First-principles data

## GaN, Sr<sub>Ga</sub> center, charge +1, spin 1, about Cs symmetry, nucleus: Ga with 4 N at 1.93 to 1.95 Å, 3.33 Å from the atom with the most spin, mean of 2 alike
HSE06 results
C<sub>Q</sub>(⁶⁹Ga): -4.35 MHz
asymmetry parameter η: 0.36
spin density integrated over the atom's Voronoi cell: -0.002 electrons
s-projected spin magnetization within the atom's PAW sphere: -0.001 electrons
p-orbital spin population in the atom's PAW sphere: -0.001 electrons

## low quartz (SiO<sub>2</sub>), nearest-neighbor As<sub>Si</sub>–Ga<sub>Si</sub> pair, charge -1, spin 1/2, about C1 symmetry, nucleus: Ga with 4 O at 1.80 to 1.82 Å, part of the defect, 3.25 Å from the atom with the most spin
PBEsol on HSE06 geometries results
remark: this charge is never the stable one
C<sub>Q</sub>(⁶⁹Ga): 7.05 MHz
spin density integrated over the atom's Voronoi cell: 0.008 electrons